1. BaInGe (11-20) surface (space group P3m1, no. 156), 11.4 Å thin film: PET-OMat-S (machine-learned potential) surface energy γ 0.47 J/m²